Crystal; Case; Method; Tensile stress at 18% strain [GPa]; Tensile stress at 21% strain [GPa]; Tensile stress at 24% strain [GPa]; Tensile stress at 24.75% strain [GPa]; Tensile stress at 25.5% strain [GPa]; Tensile stress at 27% strain [GPa]
perfect crystal of bcc Mo; 0 K tensile loading normal to (114), laterally clamped and unsheared, slip excluded by the minimal cell, tension-positive convention; DFT-r2SCAN; 41.1; 41.8; 41.9; 41.9; 41.9; 41.8